formula  symmetry  case  functional  remark  result
Hf₂Zr₂C₂SeS  P3m1, #156  P3m1 order with 37% unlike pairs  PBEsol  -  average DOS within approximately ±0.4 eV of the Fermi level 0.201 states/eV per atom; ΔE relative to the P6̄m2 ordered structure (32% unlike pairs) 0.467 meV atom⁻¹
Y3Co7Pt2  R-3m  -  r2SCAN+rVV10  -  average DOS within approximately ±0.4 eV of the Fermi level 0.854 states/eV per atom; degree of spin polarisation around E_F -56.04 %; largest atomic spin magnetic moment 1.726 Bohr magnetons
HfCuPb  Pnma, #62  +2% biaxial strain in the (100) plane  PBEsol  -  average DOS within approximately ±0.4 eV of the Fermi level 0.531 states/eV per atom; energy difference ΔE with respect to the unstrained lattice 7.076 meV atom⁻¹; mean in-plane stress σ_∥ (positive = tensile) 2.973 GPa
MnFe₁₁Pt₂Pd₂  Amm2, #38  -1.6% biaxial strain in the (100) plane  PBEsol  -  average DOS within approximately ±0.4 eV of the Fermi level 1.112 states/eV per atom; degree of spin polarisation around E_F -32.22 %; largest atomic spin magnetic moment 3.164 Bohr magnetons; energy difference ΔE with respect to the unstrained lattice 4.479 meV atom⁻¹; mean in-plane stress σ_∥ (positive = tensile) -3.727 GPa
WTi₃O₈  Immm, #71  -2.4% biaxial strain in the (001) plane  PBEsol  doubtful: the average over energy may be far from the value at the Fermi level itself, and can even change the other way  average DOS within approximately ±0.4 eV of the Fermi level 0.478 states/eV per atom
Sn₆N₆TeS₂  P3̄1m, #162  -  mBEEF  -  average DOS within approximately ±0.4 eV of the Fermi level 0.213 states/eV per atom
PdRh3Ni4As2P2  Amm2  -  r2SCAN  -  average DOS within approximately ±0.4 eV of the Fermi level 0.346 states/eV per atom; energy relative to the I4mm ordering -2.284 meV atom⁻¹
InBSbAs  Pmm2  -  PBEsol  -  average DOS within approximately ±0.4 eV of the Fermi level 0.246 states/eV per atom
NbVPt₁₄  P1̄, #2  -  HSE06  -  average DOS within approximately ±0.4 eV of the Fermi level 0.590 states/eV per atom
Cu₃VSe₄  Imm2, #44  -  vdW-DF-cx  -  average DOS within approximately ±0.4 eV of the Fermi level 0.425 states/eV per atom
HfTiPd₄  Pmma, #51  -  OFR2  doubtful: the cells may differ in a second way, such as a distortion that only some of them made, so their differences needn't come from the stated change  average DOS within approximately ±0.4 eV of the Fermi level 0.556 states/eV per atom
LaOsAl₄  Pmma, #51  -1.2% biaxial strain in the (010) plane  vdW-DF-cx  -  average DOS within approximately ±0.4 eV of the Fermi level 0.409 states/eV per atom
Cr₃FeCo₄  Fmm2, #42  -  PBEsol  -  average DOS within approximately ±0.4 eV of the Fermi level 1.057 states/eV per atom
Pd₉CoSn₂  P4/mmm, #123  -  r2SCAN  -  average DOS within approximately ±0.4 eV of the Fermi level 0.775 states/eV per atom; degree of spin polarisation around E_F -37.47 %; largest atomic spin magnetic moment 2.397 Bohr magnetons
NbMoSeTe3  P-6m2  -1.5% uniaxial strain along [1-100]  vdW-DF-cx  -  average DOS within approximately ±0.4 eV of the Fermi level 0.555 states/eV per atom
CoIn₂  Fddd, #70  -1.5% uniaxial strain along [001]  HSE06  -  average DOS within approximately ±0.4 eV of the Fermi level 0.459 states/eV per atom; energy difference ΔE with respect to the unstrained lattice 2.085 meV atom⁻¹; σ (uniaxial, tension positive) -2.480 GPa
SrCaMgGa7  P-4m2  -  PBEsol  doubtful  average DOS within approximately ±0.4 eV of the Fermi level 0.250 states/eV per atom
Co₂O₃  Ia3̄, #206  on the lattice of Mn2O3  LDA  -  average DOS within approximately ±0.4 eV of the Fermi level 0.961 states/eV per atom; degree of spin polarisation around E_F -40.88 %; largest atomic spin magnetic moment 1.447 Bohr magnetons
Hf₄CoSe₈  C2/m, #12  -  r2SCAN  -  average DOS within approximately ±0.4 eV of the Fermi level 0.281 states/eV per atom; degree of spin polarisation around E_F -3.14 %; largest atomic spin magnetic moment 1.901 Bohr magnetons
Ge₄Si₅C₃  P3m1, #156  +0.8% biaxial strain in the (0001) plane  HSE06  -  average DOS within approximately ±0.4 eV of the Fermi level 0.056 states/eV per atom
Cr₂TiNbN₄  P2/m, #10  spins 120° spiral  PBEsol  -  average DOS within approximately ±0.4 eV of the Fermi level 0.487 states/eV per atom; largest atomic spin magnetic moment 2.024 Bohr magnetons; energy relative to the ferromagnetically initialized state 34.93 meV per Cr atom
Cr3NbHf2N6  P3m1  at 10 GPa  HSE06  -  average DOS within approximately ±0.4 eV of the Fermi level 0.163 states/eV per atom; degree of spin polarisation around E_F -36.83 %; largest atomic spin magnetic moment 2.640 Bohr magnetons
TaCoSi  P4₂/mmc, #131  -  PBEsol  -  average DOS within approximately ±0.4 eV of the Fermi level 0.679 states/eV per atom; energy relative to the F4̄3m ordering 398.0 meV atom⁻¹
ZrMo3S7Te  P3m1  -  r2SCAN+rVV10  -  average DOS within approximately ±0.4 eV of the Fermi level 0.174 states/eV per atom